crystal; space group; method; result
AlZrHf2; No. 25; PBEsol; "density 9.722 g/cm^3; mean nearest-neighbour (NN) spacing 3.012 Å; average distance between Zr and its 12 nearest neighbours 3.070 Å; average distance between Al and its 12 nearest neighbours 3.056 Å"
Pt6Si2Ge; No. 174; r2SCAN; "density 16.13 g/cm^3; mean nearest-neighbour (NN) spacing 2.458 Å; length of lattice vector a 6.536 Å; unit-cell parameter c 3.616 Å; average distance between Si and its 3 nearest neighbours 2.463 Å; average distance between Ge and its 3 nearest neighbours 2.415 Å"
Al3Sc3Y2N8; No. 25; PBE; "density 4.622 g/cm^3; mean nearest-neighbour (NN) spacing 2.163 Å; length of lattice vector a 3.128 Å; b-axis length 4.610 Å; unit-cell parameter c 12.60 Å; average distance between Al and its 6 nearest neighbours 2.195 Å"
ZrW2TaSe6S2; No. 6; r²SCAN+D3(BJ); "density 7.635 g/cm^3; mean nearest-neighbour (NN) spacing 2.510 Å; length of lattice vector a 5.906 Å; b-axis length 3.381 Å; unit-cell parameter c 12.83 Å; lattice angle β of the conventional cell 90.50 degrees"